{"compound": "MgZrCo4", "space_group": "F-43m, No. 216", "method": "HSE06", "net spin moment [μB/atom]": 1.0}
{"compound": "chi-WCo3", "method": "LDA", "net spin moment [μB/atom]": 0.1}
{"compound": "MnFePtGa", "space_group": "F-43m, No. 216", "method": "r2SCAN", "net spin moment [μB/atom]": 1.5}
{"compound": "Co2FeZn", "space_group": "P4/mmm, No. 123", "method": "TM", "net spin moment [μB/atom]": 1.3}
{"compound": "half-Heusler ErPtBi", "method": "LDA+U+SOC", "net spin moment [μB/atom]": 0.9}
{"compound": "CsReCl6", "space_group": "R-3, No. 148", "method": "rev-vdW-DF2", "net spin moment [μB/atom]": 0.2}
{"compound": "Ba2NiTeO6", "space_group": "Fm-3m", "method": "HSEsol", "remark": "not the ground state", "net spin moment [μB/atom]": 0.2}
{"compound": "L12 CrNi3", "space_group": "Pm-3m, No. 221", "method": "PBEsol", "net spin moment [μB/atom]": 0.5}
{"compound": "KCoO2", "space_group": "P4/nmm, No. 129", "system": "ε_biax = -2% in the (001) plane", "method": "B3LYP", "remark": "not the ground state", "net spin moment [μB/atom]": 1.0}
{"compound": "TaV2Pd9", "space_group": "P-3m1", "method": "AM05", "net spin moment [μB/atom]": 0.3}
{"compound": "NiCo2GeSi2", "space_group": "P4mm, No. 99", "method": "LDA", "net spin moment [μB/atom]": 0.0}
{"compound": "Ni6Au3ZnCu2", "space_group": "C2/m", "method": "PBEsol", "net spin moment [μB/atom]": 0.2}
{"compound": "CoNi2", "space_group": "I4/mmm, No. 139", "system": "ε_biax = +0.5% in the (001) plane", "method": "optB88-vdW", "net spin moment [μB/atom]": 1.0}
{"compound": "Mg3VO4", "space_group": "P2/c, No. 13", "method": "AK13", "net spin moment [μB/atom]": 0.0}
{"compound": "FePtNi2", "space_group": "F222, No. 22", "method": "HSE06", "net spin moment [μB/atom]": 1.4}
{"compound": "VO3", "space_group": "P6322", "method": "LDA", "remark": "doubtful: the run may have ended in a false, metastable or unconverged electronic or spin state", "net spin moment [μB/atom]": 0.0}
{"compound": "ZrCoNiSi2", "space_group": "I-4m2", "system": "-1% uniaxial strain along [001]", "method": "PBEsol", "net spin moment [μB/atom]": 0.1}
{"compound": "Ba2RuTlO6", "space_group": "Fm-3m, No. 225", "method": "LDA", "remark": "not the ground state", "net spin moment [μB/atom]": 0.3}
{"compound": "CuBi2F8", "space_group": "C2/m, No. 12", "method": "r²SCAN+rVV10", "net spin moment [μB/atom]": 0.1}
{"compound": "CaFeOTe", "space_group": "P2_1/m, No. 11", "method": "PBEsol+SOC", "net spin moment [μB/atom]": 0.0}
{"compound": "L10 NiFe", "space_group": "P4/mmm, No. 123", "system": "+1.5% biaxial strain in (110), no Poisson relaxation", "method": "LDA", "net spin moment [μB/atom]": 1.6, "lab value": "unstrained Fe0.5Ni0.5 (alloy, Fm-3m): saturation moment per atom 1.56 μB (single crystal, 300 K, disordered, volume magnetization)"}
{"compound": "TiN (titanium nitride)", "space_group": "Pm-3m, No. 221", "method": "PBEsol", "remark": "doubtful: two programs disagree under PBEsol", "net spin moment [μB/atom]": 0.1}
{"compound": "Sc2CoPd", "space_group": "P4/mmm", "method": "r2SCAN", "net spin moment [μB/atom]": 0.2}
{"compound": "L12 FePt3", "space_group": "Pm-3m", "system": "-1.6% biaxial strain in the (001) plane", "method": "HSE06", "remark": "not the ground state", "net spin moment [μB/atom]": 1.3, "lab value": "unstrained FePt3 (disordered fcc, Fm-3m): saturation moment per atom 1 μB (disordered by cold working, low temperature)"}